Calculated properties

Task: estimate the PET-OMat-S (machine-learned potential) result for Cs2K2TeSe (Imma).
Answer: bulk modulus 12 GPa

Q: What does PET-MAD-S 1.6 (machine-learned potential) give for TaPd3 (P21/m)?
A: The bulk modulus is 195 GPa.

Task: estimate the PET-OMAD-S (machine-learned potential) result for Pd3Pt2Ag3 (Amm2).
Answer: bulk modulus 172 GPa

Task: estimate the MACE-MPA-0 (machine-learned potential) result for LuAlLa6O2 (Pmma).
Answer: bulk modulus 59 GPa

Task: estimate the PET-MAD-S 1.6 (machine-learned potential) result for InGa4PAs4 (Imm2).
Answer: bulk modulus 63 GPa

Q: What does MACE-MPA-0 (machine-learned potential) give for Y3Sc2AlIn2N8 (P2/m)?
A: The bulk modulus is 169 GPa.

Task: estimate the MACE-MPA-0 (machine-learned potential) result for Pt12Ni3Cu (P4/mmm).
Answer: bulk modulus 234 GPa

Q: What does PET-OMat-S (machine-learned potential) give for TaNb3Pt4Si4 (Pm)?
A: The bulk modulus is 215 GPa.